Compound & Case & Method & Remark & TS O···C distance (bond cleavage) [angstrom] & TS imaginary mode frequency with a frozen slab (absolute value) [cm^-1] & q$_{ads}$(TS), net Bader charge [e] & ΔZPE‡ (forward) [eV] \\
\hline
the reaction CO2* → CO* + O* on Rh(111) precovered with 6.0 O per nm² & 1.01 nm² cell & rev-vdW-DF2 & the barrier may be too high, as the path starts above the reactants' lowest state & 1.85 & 361 & -0.63 & -0.06 \\
dissociation of adsorbed CFO into adsorbed CF and O on Ru(0001) & - & rev-vdW-DF2 & - & 1.83 & 543 & -0.96 & -0.07 \\
the reaction HCOOH* → CHOH* + O* on Mo(110) precovered with 2.3 (Cp) per nm² & 1.75 nm² cell & rev-vdW-DF2 & the barrier may be too high, as the path starts above the reactants' lowest state & 1.77 & 229 & -1.05 & 0.00 \\